First-principles data

Q: What does B3LYP-D4/C-PCM give for the second transition state in the aqueous cleavage of the Si-O bond of Si(OH)3-OAs(OH)2 (a cluster model of arsenic-doped oxide) by F⁻ with NH4⁺ (3 further explicit waters, etchant at 1 mol/L, its parts already together, associative path; at this point: Si-O breaks)?
A: The d(Si–O) for the bond to the leaving group is 2.265 Å and the magnitude of the imaginary wavenumber is 190 1/cm.

Task: estimate the B3LYP-D4/C-PCM result for the first transition state in the aqueous cleavage of the Si-O bond of SiF3-OSn(OH)3 (a cluster model of a silicate of Sn) by water (helped by H3PO4) (3 further explicit waters, etchant at 1 mol/L, associative path; at this point: Si-O forms).
Answer: d(Si–O) for the bond to the leaving group 1.580 Å, magnitude of the imaginary wavenumber 175 1/cm, d(Si–O) of the forming bond 2.261 Å and bond angle between the attacking and departing groups 81 deg